Calculated properties

When the band of the bend of OH bonded to Ga and W (the higher in wavenumber of 2 such; one mode per cell) at the reacting site after the step O-H* + WF6 → O-WF5* + HF on a-InGaZnO4 surface at a coverage of 6.9 OH/nm² (computational cell 1.2 nm² in area) is calculated with rev-vdW-DF2 (remark: such values missed their lab check in r2SCAN+rVV10; one small patch, and a learned potential made the glass; the product may have lower forms), the ν̃_harm is 917 cm-1. We ran r2SCAN meta-GGA on an As vacancy near the interface of pseudomorphic In0.5Al0.5As on In0.5Ga0.5As(001) (5.1 Å into the In0.5Al0.5As from interface 1, at a site bonded to 2 Al + 2 In, Fermi level at the VBM of In0.5Ga0.5As, against grey As) (remark: one site in one model; not checked against measurements) and found that its E_f (q = +1) is 2.79 eV, its E_f (q = 0) is 3.38 eV and its E_f (q = -1) is 3.85 eV. We ran HSE06 ΔSCF on r2SCAN geometries on an O atom (neighbours Zn at 1.89 Å (which has 3 O), Zn at 1.96 Å (4 O), Zn at 2.00 Å (4 O), Zn at 2.05 Å (4 O); 3.11 Å from the defect) at an O vacancy (charge 0; the missing O was bonded to 2 In and 2 Zn; nearest metals In at 1.5 Å, Zn at 1.9 Å, Zn at 2.4 Å, In at 2.5 Å and Zn at 2.9 Å) in amorphous In-Zn oxide (In:Zn = 1:2) (remark: not checked against measurements; a learned potential made the glass; includes a lasting rearrangement of the glass) and found that its O 1s binding energy relative to the average for oxygen in the defect-free film is 0.11 eV. We ran r2SCAN+rVV10//rev-vdW-DF2 on Mo(C6H6)2 adsorbed on Mo(321) already carrying 1.2 C6H6 adsorbates per square nanometre (slab area 1.67 × 10⁻¹⁴ cm² per cell) (remark: the same calculation in rev-vdW-DF2 missed its lab check on clean surfaces; an adsorbate's ring lies on the surface, and has nearly left its metal) and found that its adsorption energy, with more negative values meaning stronger binding is -5.03 eV and its ΔE_ads relative to the clean surface (positive = weaker adsorption) is 0.83 eV. We ran HSE06 hybrid DFT on a H interstitial defect paired with Al-site Zn in sapphire (aluminum oxide) (total magnetic moment 2 μB for q = +2 and 1 μB for q = +1) (remark: it has rearranged away from the named sites; one vibration describes it poorly; such values missed their lab check) and found that its effective harmonic phonon energy of the q = +2 potential energy curve in the +2/+1 configuration coordinate diagram is 20 meV, its Huang–Rhys factor for lattice relaxation after the charge-state change +2 → +1, evaluated in charge state +1 is 47, its effective harmonic phonon energy of the q = +1 potential energy curve in the +2/+1 configuration coordinate diagram is 21 meV and its PL band width W(0 K) for electron capture by the +2 state is 0.51 eV. We ran r2SCAN meta-GGA on oxygen vacancy in amorphous In–Ga–Sn–O (In:Ga:Sn = 1:1:1) (electron chemical potential at the CBM, 12 sampled sites that can bind excess electrons) (remark: a learned potential made the glass; not checked against measurements) and found that its proportion of sites with a stable charge of +2 is 83 % and its proportion of sites with a stable charge of 0 is 17 %. We ran r2SCAN+rVV10 on the reaction Br(g) → Br(surface) on Br/GaAs(110) with 8.9 Br atoms nm⁻² adsorbed on the originally clean surface (periodic surface cell, 1.35 nm² in area) (remark: this method missed its lab check on metals; a rebuilt layer, which a real surface needn't reach) and found that its average ΔE of reaction over the coverage range from zero to the present coverage is -2.69 eV. When P substituting for Al at the coincidence interface of RuAl(110) with N-terminated TiN(111) (lowest-energy site, one solute atom per 1.64 nm², 13:21 surface unit cell match, twist angle 11.3°, TiN strain 1.7% and -1.2%) is calculated with r2SCAN meta-GGA (remark: an idealized interface, with no sites tried inside the TiN), the distance from the P solute to the nearest Ru atom is 2.38 Å, the distance from the P solute to the nearest Al atom is 2.93 Å, the q_Bader of the P solute is -0.29 e and the Voronoi polyhedral volume of the P solute atom is 12.2 Å3. We ran LAK on r2SCAN geometries on a Zn atom (bonded to 4 O; 3.63 Å from the defect) at an O vacancy holding two H (charge +2; as one H on metal and a hydroxyl; the missing O was bonded to 4 In; nearest metals In at 2.2 Å, In at 2.2 Å, In at 2.5 Å, Zn at 3.0 Å and In at 3.1 Å) in amorphous 2:1:3 indium-gallium-zinc oxide (remark: such values missed their lab check; a learned potential made the glass; includes a lasting rearrangement of the glass) and found that its C_Q(⁶⁷Zn) is 16.2 MHz. When an F atom (bonded to W, and to Al of the surface; one of 2 alike) of intact adsorbed WF6 on (0001)-oriented AlN with three-quarters of a monolayer of fluorine atoms, referenced to the topmost aluminum layer (surface concentration Γ = 1.00 nm⁻²) is calculated with PBEsol ΔSCF on r2SCAN+rVV10 geometries (remark: not checked against measurements; the slab has an unscreened polarization field; a bond of the surface opens), the F 1s XPS chemical shift referenced to the F atom bonded to W in the free WF6 molecule is -0.13 eV. When a C atom (in C9H15Pt; bonded to H, 2 C and Pt; one of 2 alike) of the adsorbed product of the step Pt(MeCp)Me3 → C9H15Pt* + H* (Pt(MeCp)Me3 dissociates at a C-H bond of the ring's methyl) on clean Pt(111) surface (surface concentration Γ = 0.94 nm⁻²) is calculated with RPBE ΔSCF on r2SCAN+rVV10 geometries (remark: its lab check passed, but had no case like this; the program warned about the relaxation's electronic state; the product may have lower forms), the C 1s binding energy (referenced to the Fermi level, calibrated to one measured line) is 284.40 eV. When interstitial Fe in RhSi in Pnma is calculated with r2SCAN meta-GGA (remark: not checked against measurements), the E_sol(Fe) vs. bulk Fe is 2.27 eV.